Calculated properties

Formula  Space group  Functional  Result
tetragonal ZrRh4Zn2Al  No. 123  r²SCAN  nearest neighbours (Rh–Al) 2.60 Å; nearest neighbours (Rh–Zn) 2.60 Å; nearest neighbours (Zr–Rh) 2.70 Å
monoclinic TlLu(CO3)2  No. 15  r²SCAN  nearest neighbours (C–O) 1.28 Å; nearest neighbours (Lu–O) 2.18 Å; nearest neighbours (Tl–O) 2.77 Å
orthorhombic YbAg  No. 62  r²SCAN  nearest neighbours (Ag–Ag) 2.88 Å; nearest neighbours (Yb–Ag) 3.11 Å
tetragonal Tl4TeBr2  No. 122  r²SCAN+rVV10  nearest neighbours (Tl–Br) 3.24 Å; nearest neighbours (Tl–Te) 3.29 Å
HfAgB  Cmcm  r²SCAN  nearest neighbours (B–B) 1.81 Å; nearest neighbours (Hf–B) 2.47 Å; nearest neighbours (Ag–B) 2.58 Å
Ba3Zr2VO9  C2/m  r²SCAN+U  nearest neighbours (V–O) 1.88 Å; nearest neighbours (Zr–O) 2.06 Å; nearest neighbours (Ba–O) 2.86 Å
monoclinic Tl3Al7S12  No. 4  r²SCAN  nearest neighbours (Al–S) 2.21 Å; nearest neighbours (Tl–S) 2.98 Å
Ir3Sn4  R-3m  r²SCAN  nearest neighbours (Ir–Sn) 2.64 Å
Na2MgPuTe4  P2/m  r²SCAN+rVV10  nearest neighbours (Mg–Te) 3.00 Å; nearest neighbours (Pu–Te) 3.02 Å; nearest neighbours (Na–Te) 3.18 Å
orthorhombic NaScB14  No. 74  r²SCAN  nearest neighbours (B–B) 1.75 Å; nearest neighbours (Sc–B) 2.24 Å; nearest neighbours (Na–B) 2.51 Å
orthorhombic Ti3MoGa  No. 63  r²SCAN  nearest neighbours (Ti–Mo) 2.69 Å; nearest neighbours (Ti–Ga) 2.70 Å
La2TaS6  P21/c  r²SCAN  nearest neighbours (Ta–S) 2.42 Å; nearest neighbours (La–S) 2.91 Å
orthorhombic KBeTiS3  No. 63  r²SCAN  nearest neighbours (Be–S) 2.09 Å; nearest neighbours (Ti–S) 2.49 Å; nearest neighbours (K–S) 3.18 Å
trigonal Tl3Ca2HgF9  No. 164  r²SCAN  nearest neighbours (Ca–F) 2.20 Å; nearest neighbours (Hg–F) 2.28 Å; nearest neighbours (Tl–F) 2.94 Å
tetragonal Co3Ru  No. 139  r²SCAN  nearest neighbours (Co–Co) 2.56 Å; nearest neighbours (Co–Ru) 2.56 Å
cubic CsRb2CrH6  No. 225  r²SCAN  nearest neighbours (Cr–H) 1.74 Å; nearest neighbours (Cs–H) 2.79 Å; nearest neighbours (Rb–H) 3.24 Å
monoclinic EuMg2Al2N4  No. 8  r²SCAN  nearest neighbours (Al–N) 1.88 Å; nearest neighbours (Mg–N) 2.02 Å; nearest neighbours (Eu–N) 2.62 Å
hexagonal PrMg2Cu9  No. 194  r²SCAN  nearest neighbours (Cu–Cu) 2.44 Å; nearest neighbours (Mg–Cu) 2.85 Å; nearest neighbours (Pr–Cu) 2.90 Å
trigonal RbKOsF6  No. 149  r²SCAN  nearest neighbours (Os–F) 1.95 Å; nearest neighbours (K–F) 2.61 Å; nearest neighbours (Rb–F) 2.84 Å
Cs2Ag2SnS4  P42/mcm  r²SCAN+rVV10  nearest neighbours (Sn–S) 2.41 Å; nearest neighbours (Ag–S) 2.63 Å; nearest neighbours (Cs–S) 3.65 Å
monoclinic Co2GaGe2  No. 15  r²SCAN  nearest neighbours (Co–Ge) 2.31 Å; nearest neighbours (Co–Ga) 2.40 Å
tetragonal Ba2YPd4Sn3  No. 115  r²SCAN  nearest neighbours (Pd–Sn) 2.70 Å; nearest neighbours (Y–Pd) 2.86 Å; nearest neighbours (Ba–Pd) 3.54 Å
Sr8Au2P  P-1  r²SCAN  nearest neighbours (Au–Au) 2.98 Å; nearest neighbours (Sr–P) 2.98 Å; nearest neighbours (Sr–Au) 3.13 Å
tetragonal Tl2TiI2Cl4  No. 139  r²SCAN+rVV10  nearest neighbours (Ti–Cl) 2.32 Å; nearest neighbours (Ti–I) 2.79 Å; nearest neighbours (Tl–I) 3.53 Å